ThCI (C2/m, monoclinic) by r2SCAN+rVV10 → cell volume per atom 26.7 Å^3/atom
W₂Ga₅ (P4/mbm, tetragonal) by r2SCAN+rVV10 → cell volume per atom 15.8 Å^3/atom
MgAl2As2Se4 (P-3m1) by optB86b-vdW → cell volume per atom 24.5 Å^3/atom
Ac₃Hf₂N₆ (I4/mmm, tetragonal) by DFT (r2SCAN) → cell volume per atom 17.1 Å^3/atom